DFT results

Zn4OTe3 [P-43m, #215], -1.5% (001) biaxial strain by HSE06 hybrid DFT (remark: without LO-TO splitting) => highest zone-center phonon frequency 344 cm⁻¹
Zn4S2SeTe [Pm, #6], -0.8% [100] uniaxial strain by r2SCAN meta-GGA (remark: without LO-TO splitting) => highest zone-center phonon frequency 313 cm⁻¹